According to transition-state theory on r2SCAN+rVV10 (no better than guessing on published processes), the initial uptake of bis(ethylcyclopentadienyl)ruthenium after the inhibitor trimethylamine (100 Pa; a full layer wherever it stays) on bare Ru(0001) versus amorphous Si₃N₄ with 4.3 NH₂ and 4.3 NH per nm² (partial pressure of the precursor: 10 Pa) (remark: this method missed its lab check on sticking probabilities; first steps on ideal surfaces, not a film's selectivity; one patch of a glass that a learned potential made; the slab has a lower form; this approach missed its lab check on selectivity; uptake on Ru(0001) is rough; uptake on Si3N4 is rough) has a log10 of the uptake rate on Ru(0001) over that on Si3N4 (150 °C) of 16.3, a log10 of the uptake rate on Ru(0001) over that on Si3N4 (250 °C) of 13.1 and a log10 of the uptake rate on Ru(0001) over that on Si3N4 (350 °C) of 11.0.